Computed values

As measured, Al2Te3 (phase not stated) has a band gap of 2.5 eV. At the DD-RSH-CAM level, aluminum telluride (Al2Te3) [I-42d, tetragonal] shows a calculated fundamental gap at the DD-RSH-CAM level of 4.86 eV.

According to DD-RSH-CAM, UO2Cl2 [Pnma] has a calculated fundamental gap at the DD-RSH-CAM level of 5.28 eV.

At the DD-RSH-CAM level, Ge11 Hf2 O30 Pb2 [P-31m, trigonal] (against: GaN) shows a calculated fundamental gap at the DD-RSH-CAM level of 3.78 eV.

According to DD-RSH-CAM, Br6 Er3 Tb1 [P2/m, monoclinic] (remark: 4f levels left out) has a calculated fundamental gap at the DD-RSH-CAM level of 1.76 eV.

According to DD-RSH-CAM, Hg1 Lu2 S2 Se2 [R-3m, rhombohedral] has a calculated fundamental gap at the DD-RSH-CAM level of 2.53 eV.

As measured, Ba3V2O8 (R-3m) has an optical gap of 4.0 eV (rhombohedral, fundamental absorption boundary, optical absorption). At the DD-RSH-CAM level, barium orthovanadate (Ba3V2O8) [R-3m, rhombohedral] shows a calculated fundamental gap at the DD-RSH-CAM level of 7.22 eV.

At the DD-RSH-CAM level, Ca3Cd7(OH)10Cl10 [P2/m] shows a calculated fundamental gap at the DD-RSH-CAM level of 4.40 eV.